{"formula": "germanium(II) oxide", "case": "Al_Ge in a sheet, dopant: Al, 12.5%", "xc": "hybrid DFT (HSE06)", "remark": "doubtful", "ionization potential [eV]": 4.6}
{"formula": "MgCd₂Sn₂Se₅(112̄0) surface", "sg": "R3m", "case": "4.1-Å-thick slab", "xc": "DFT (r2SCAN)", "ionization potential [eV]": 5.8}
{"formula": "PbO2", "sg": "Pnma", "case": "(001) surface, 8.5 Å film", "xc": "hybrid DFT (HSE06)", "remark": "doubtful: the cells may differ in a second way, such as a distortion that only some of them made, so their differences needn't come from the stated change", "ionization potential [eV]": 9.0}
{"formula": "Ti₂Fe₃Sb₂(112̄0) surface", "sg": "R3m", "case": "10.4-Å-thick slab", "xc": "DFT (r2SCAN)", "ionization potential [eV]": 4.2}
{"formula": "Ga₂SSeTe(010) surface", "sg": "Cm", "case": "5.8-Å-thick slab", "xc": "DFT (r2SCAN)", "ionization potential [eV]": 5.9}
{"formula": "Ge2Si3", "sg": "C2/c", "case": "(001) surface, 6.2 Å film, hydrogen-capped", "xc": "DFT-PBEsol", "ionization potential [eV]": 5.1}
{"formula": "LiMgBN₂(100) surface", "sg": "I4̄m2", "case": "11.3-Å-thick slab", "xc": "DFT-PBEsol", "ionization potential [eV]": 4.8}
{"formula": "Hf₂TiS₆", "case": "neutral Va_S in a sheet, cell size N_atoms = 36", "xc": "r2SCAN+D3(BJ)", "ionization potential [eV]": 5.5}
{"formula": "RbNbAsO₅Cl(100) surface", "sg": "P4/nmm", "case": "6.7-Å-thick slab", "xc": "DFT-PBEsol", "ionization potential [eV]": 7.0}
{"formula": "InGa2Al3P6", "sg": "C2", "case": "(100) surface, 11.7 Å film", "xc": "DFT-PBEsol", "ionization potential [eV]": 5.6}
{"formula": "MgLa₂SiO₆(100) surface", "sg": "I4/m", "case": "10.7-Å-thick slab", "xc": "optPBE-vdW", "ionization potential [eV]": 6.2}
{"formula": "iridium diphosphide(010) surface", "sg": "P2₁/c", "case": "5.8-Å-thick slab", "xc": "r2SCAN+D3(BJ)-ATM", "ionization potential [eV]": 5.5}